First-principles data

We ran DFT-r2SCAN on tetragonal HfFe2In (P4/mmm) and found that its total magnetic moment per atom is 1.04 Bohr magnetons per atom.
We ran SCAN on rhombohedral ordered Cd0.75Zn0.25S (R-3m) (at 8 GPa) and found that its cell volume per atom is 17.8 Å3/atom.
When orthorhombic CdH2F4 (Fddd) is calculated with DFT-PBEsol (remark: doubtful: two programs disagree under PBEsol), the reciprocal of the direction-averaged inverse hole effective mass is 6.546 m_0.
When tetragonal MgAu2SnS4 (I-42m) is calculated with WC, the E_form is -0.38 eV/atom.
We ran OFR2 on cubic ZnNi3O4 (Pm-3n) and found that its density of states within about 0.4 eV of the Fermi energy is 0.303 states/eV per atom.
We ran PET-OMAD-S+D3(BJ) (machine-learned potential) on RbKTiCl6 (I-4) and found that its isotropic shear modulus μ (Hill approximation) is 11.07 GPa, its VRH Young's modulus is 28.31 GPa, its C11 is 38.61 GPa, its C12 is 8.75 GPa, its C13 is 16.64 GPa and its C33 is 30.74 GPa.
We ran DFT-HSE06 on tetragonal Ag2PdAuSn2 (P4/nmm) (remark: doubtful: it includes the strain energy of another functional's geometry) and found that its E_form is -0.20 eV/atom.
We ran OFR2 on monoclinic PtTlSe (C2/m) (remark: doubtful: it includes the strain energy of another functional's geometry) and found that its E_form is -0.35 eV/atom.
When trigonal FeCo9Pt2 (P3m1) is calculated with TM, the total magnetic moment per atom is 1.55 Bohr magnetons per atom.
When monoclinic CaTiAs2O8 (C2/m) is calculated with DFT-PBEsol, the median energy of optical transitions is 7.423 eV.
We ran DFT-PBEsol on SrMnSO6 (P312) and found that its E_form is -1.85 eV/atom.
When tetragonal MgGeAs2 (I-42d) (at 1 GPa) is calculated with AK13, the average electron effective mass is 0.23 m_0.
As measured, PbSnS2 (teallite, Pnma) has a density of 6.36 g/cm³ (measured on mineral). When tetragonal PbSnS2 (P4/mmm) is calculated with DFT-r2SCAN, the ρ is 6.312 g/cm³, the avg. NN distance rNN is 2.949 Å, the cell parameter a is 4.171 Å, the lattice parameter c is 5.899 Å and the mean bond length between the Sn site and its 6 nearest neighbours is 2.949 Å.
When trigonal LiAu2F6 (P321) is calculated with PBEsol+D3(BJ), the density of states within about 0.2 eV of the Fermi energy is 0.372 states/eV per atom.
We ran DFT-r2SCAN on tetragonal SnTiSe4 (P-42c) (at 4.5 GPa) and found that its cell parameter a is 5.439 Å, its lattice parameter c is 10.48 Å, its ρ is 5.168 g/cm³, its avg. NN distance rNN is 2.403 Å, its shortest Se nearest-neighbour distance is 2.380 Å and its distance from selenium to the furthest atom in its first coordination sphere is 2.518 Å.
When orthorhombic Sc2IrCoGa4 (Amm2) (-1% biaxial strain in the (001) plane) is calculated with BLYP, the density of states within about 0.2 eV of the Fermi energy is 0.722 states/eV per atom.